| Crystal | System | Method | Remark | Result |
|---|---|---|---|---|
| Ge(110), with one H on each top Ge atom | etch step (*Ge)(*GeH)2Ge(OH) + H2O(g) + NH3(g) → (*Ge)(*GeH)Ge(OH)2 + *GeH2 + NH3(g) (H2O breaking the Ge-Ge chain bond, with NH3 as the proton's relay), 1.36 nm² cell | HSE06-D3(BJ)//r2SCAN+rVV10 | its k-points omit Γ, so the gap may be too wide | slab LUMO energy vs. vacuum after reaction, with any gas-phase product removed -2.88 eV |
| α-cristobalite SiO₂(101) with a single-silanol density of 4.9 nm⁻² | reaction O-SiHCl2* + NH3 → O-SiCl2(NH2)* + H2 (co-reactant's ligand exchange; following O-H* + SiHCl3 → O-SiHCl2* + HCl; the grafted Si is bonded to one O of the surface), cell area 1.63 nm² | HSE06-D3(BJ)//r2SCAN+rVV10 | - | E_LUMO of the reacted slab vs. vacuum (any gas-phase product removed) -1.29 eV |
| otherwise saturated H/Si(001)-(2×1) surface | reaction Ga(CH3)2* + H* → GaCH3* + CH4(g) (elimination from an adsorbed fragment; the group's CH3 leaves with the other site's H, and its Ga atom bonds to that site) at the two atoms of one dimer (Si-Ga(CH3)2 and Si-H), cell area 2.36 nm² | HSE06-D3(BJ)//r2SCAN+rVV10 | its k-points omit Γ, so the gap may be too wide | E_LUMO of the reacted slab vs. vacuum (any gas-phase product removed) -3.15 eV |
| Si0.5Ge0.5(100)-(2×1), with one H on each dimer atom | etch step (*Ge)(*Si)(*SiH)Ge(OH) + H2O(g) + H2O(g) → (*Ge)(*SiH)Ge(OH)2 + *SiH + H2O(g) (H2O breaking the Ge-Si back bond, with a second H2O as the proton's relay), at the Ge that starts bonded to O at 1.81, Si at 2.40, Si at 2.48 and Ge at 2.45 Å, whose 2.40 Å bond breaks, 1.22 nm² cell | HSE06-D3(BJ)//r2SCAN+rVV10 | its k-points omit Γ, so the gap may be too wide; one random arrangement of the alloy | slab LUMO energy vs. vacuum after reaction, with any gas-phase product removed -3.25 eV |
| hydroxylated α-Al2O3(0001), with 15.3 bridging OH per nm² | reaction O-H* + O-Mg(OH)* → (O)2Mg* + H2O (condensation; following O-H* + MgCp2 → O-Mg(C5H5)* + CpH and then O-Mg(C5H5)* + H2O → O-Mg(OH)* + CpH; the grafted Mg is bonded to one O and two OH of the surface), 1.37 nm² cell | HSE06-D3(BJ)//r2SCAN+rVV10 | - | E_LUMO of the reacted slab vs. vacuum (any gas-phase product removed) -0.77 eV |
| β-Si3N4(0001) with 6.0 F and 6.0 NH per nm² | etch step (*N)SiF3 + COF2(g) → *N(COF) + SiF4(g) (COF2 breaking the last Si-N back bond; once the site has reacted with 2 HF), 1.50 nm² cell | r2SCAN+rVV10 | one edge is a state of the slab's back | slab LUMO energy vs. vacuum after reaction, with any gas-phase product removed -1.90 eV |
| hydroxylated monoclinic HfO₂(1̄11) surface bearing 2.3 terminal OH and 2.3 bridging OH per nm² | reaction O-H* + AlMeCl2 → O-AlCl2* + CH4 (first ligand exchange), cell area 1.31 nm² | HSE06-D3(BJ)//r2SCAN+rVV10 | - | E_LUMO of the reacted slab vs. vacuum (any gas-phase product removed) -2.06 eV |